Computed values

According to PET-OMat-S (machine-learned potential), TaNbC2 (space group P4/mmm) has an elastic constant C44 of 130.4 GPa, a Poisson's ratio (Voigt–Reuss–Hill average) of 0.266, a polycrystalline longitudinal elastic wave velocity v_l of 6.921 km s⁻¹, a v_t (polycrystal) of 3.910 km s⁻¹ and a Debye temperature from elastic constants of 576.6 K.
At the GGA-PBE level, AlGa2Sb3 (space group P3m1) shows an elastic constant C44 of 23.94 GPa, a Poisson's ratio (Voigt–Reuss–Hill average) of 0.242, an empirical Vickers hardness estimate of 4.215 GPa, a polycrystalline longitudinal elastic wave velocity v_l of 4.089 km s⁻¹, a v_t (polycrystal) of 2.386 km s⁻¹ and a Debye temperature from elastic constants of 253.5 K.